First-principles data

compound; system; method; remark; segregation energy from a substitutional site in bulk TiSi2 (negative if bound) (most stable site) [eV]
P_Si at the (131) twin boundary in C54 TiSi2; one solute atom per 0.73 nm², Miller indices for the setting with short a, intermediate b and long c; DFT (r2SCAN); not checked against measurements; -0.10